YLaSi3 (Cmcm) by DFT-r2SCAN -> wavelength (dip in reflectance) 430 nm, reflectance (dip in reflectance) 38 %